Calculated properties

Compound & Case & Theory & Remark & Bader atomic charge Q of the attacked silicon centre [e] & net atomic charge of the leaving O from Bader analysis [e] & QTAIM charge of the molecule's S atom [e] & Bader charge of the transferred hydrogen [e] \\
\hline
amorphous SiOCN with 11% H (modelled as Si40O40N18C10H14) & reaction Si-O + H2S → Si-SH + H-O of one molecule with one Si-O bond, at one 1.61 Å bond picked as typical, with the attacked Si bonded to 2 O, 1 N and 1 C, and the leaving O to 2 Si at an angle of 152° to the bond, with the molecule beside it, before it reacts & r2SCAN+rVV10 & the glass is a bond-switching model & 3.10 & -1.64 & 0.09 & -0.02 \\